Calculated properties

With PBEsol, we obtain for Al3P2As (#8) a lowest zone-center optical phonon frequency (negative if imaginary) of 71.68 cm⁻¹.
Calculations on chalcopyrite CdSnAs2 (I-42d) (+3% uniaxial strain along [110], other dimensions held) with r2SCAN yield a lowest zone-center optical phonon frequency (negative if imaginary) of 46.72 cm⁻¹.
Calculations on GaAl2Zn3Ir6 (#71) with SevenNet-l3i5 (machine-learned potential) yield a lowest zone-center optical phonon frequency (negative if imaginary) of 78.66 cm⁻¹.
With optB88-vdW, we obtain for ZnSnSe2 (#186) a lowest zone-center optical phonon frequency (negative if imaginary) of 24.51 cm⁻¹.
Calculations on MgAg4Sn (F-43m) (on the lattice of MgCu4Sn) with MACE-MPA-0 (machine-learned potential) yield a lowest zone-center optical phonon frequency (negative if imaginary) of -100.0 cm⁻¹.
Calculations on Mn2AuLa (#160) with PBEsol (remark: not the ground state) yield a lowest zone-center optical phonon frequency (negative if imaginary) of 39.85 cm⁻¹.
With PET-OMat-S (machine-learned potential), we obtain for hcp Ir (#194) (+3.6% (11-20) biaxial strain) a lowest zone-center optical phonon frequency (negative if imaginary) of 99.28 cm⁻¹.
Calculations on Ge6SiC (#156) (+1.5% equibiaxial strain in (0001), other strain components zero) with PET-OMAD-S (machine-learned potential) yield a lowest zone-center optical phonon frequency (negative if imaginary) of 48.97 cm⁻¹.
Calculations on V2Ta2CN3 (#25) with PBEsol yield a lowest zone-center optical phonon frequency (negative if imaginary) of 126.5 cm⁻¹, a λ of 0.350 and an electron mean free path at 300 K of 6.067 nm.
With HSE06, we obtain for NiRh2YB (#123) (+2% axial strain along [100] at fixed cross-section) a lowest zone-center optical phonon frequency (negative if imaginary) of 97.18 cm⁻¹.
Calculations on MoTa7 (#65) with PBEsol yield a lowest zone-center optical phonon frequency (negative if imaginary) of 97.51 cm⁻¹.
With PBEsol, we obtain for L12 Ir3Ta (#221) (at 6 GPa) a lowest zone-center optical phonon frequency (negative if imaginary) of 137.0 cm⁻¹.
Calculations on AlB4N3P2 (#160) (-3% (0001) biaxial strain) with r2SCAN yield a lowest zone-center optical phonon frequency (negative if imaginary) of 160.6 cm⁻¹.
With PBEsol, we obtain for V2HfN (#129) a lowest zone-center optical phonon frequency (negative if imaginary) of 90.36 cm⁻¹.
Calculations on Au2ZrSr (#123) (at the lattice parameters of SrZrPd2) with r2SCAN yield a lowest zone-center optical phonon frequency (negative if imaginary) of 70.91 cm⁻¹.
Calculations on Y3SiC (Pm-3m) (on the lattice of Sc3SiC) with r2SCAN yield a lowest zone-center optical phonon frequency (negative if imaginary) of 139.5 cm⁻¹.
Calculations on HfSiO4 (#125) with r2SCAN yield a lowest zone-center optical phonon frequency (negative if imaginary) of 125.0 cm⁻¹.
Calculations on Pt7Ni (Fm-3m) (+2% biaxial strain in the (001) plane, other dimensions held) with MACE-MPA-0 (machine-learned potential) yield a lowest zone-center optical phonon frequency (negative if imaginary) of 61.74 cm⁻¹.
Calculations on SnCdNa2S4 (#82) (applied [110]–[001] shear of +1.12%) with r2SCAN yield a lowest zone-center optical phonon frequency (negative if imaginary) of 73.09 cm⁻¹, a mean high-frequency relative permittivity of 4.150 and a long-wavelength index of refraction (isotropic average) of 2.037.
Calculations on Ga2Ag2SSe3 (#5) (+0.8% (001) biaxial strain) with SevenNet-0 (machine-learned potential) yield a lowest zone-center optical phonon frequency (negative if imaginary) of 32.36 cm⁻¹.
Calculations on Fe2TlNaS4 (#5) with PBEsol yield a lowest zone-center optical phonon frequency (negative if imaginary) of 35.13 cm⁻¹.
With PET-MAD-S 1.6 (machine-learned potential), we obtain for Na2Rb2SeTe (#99) a lowest zone-center optical phonon frequency (negative if imaginary) of 55.57 cm⁻¹.
Calculations on Ag3Zn (#47) with SevenNet-0 (machine-learned potential) yield a lowest zone-center optical phonon frequency (negative if imaginary) of 52.82 cm⁻¹.
Calculations on W (#223) (+1.5% equibiaxial strain in (001), other strain components zero) with r2SCAN yield a lowest zone-center optical phonon frequency (negative if imaginary) of 93.68 cm⁻¹.